DFT results

With GW (G0W0 from r²SCAN), we obtain for GaScSr2O5 (Cm, monoclinic) a calculated largest energy gap near the Fermi level of 4.560 eV and a calculated ε(lowest unoccupied) − ε(highest occupied) of 4.560 eV.

With HSE, we obtain for SnRh3 (P6_3/mmc, hexagonal) an electronic density of states near the Fermi level (within about 0.2 eV) of 0.567 states/eV per atom.

Calculations on WCu4Al3 (P4/mmm) with PET-OMat-S (machine-learned potential) (remark: doubtful: it relaxed to a cell whose proportions differ from the given one's by over 8%) yield a mean atomic volume of 13.3 Å³/atom.

Calculations on AlZrSc(110) (I4mm, tetragonal) (11.1 Å thick film) with HSE yield an electronic density of states near the Fermi level (within about 0.2 eV) of 0.712 states/eV per atom.